Formula	Space group	Method	Remark	Formation energy from the elements [eV/atom]
chalcopyrite MgP$_{2}$Si	-	LDA	-	-0.43
Al$_{3}$PtRhRu	Amm2, #38	TM	doubtful: it includes the strain energy of another functional's geometry	-0.96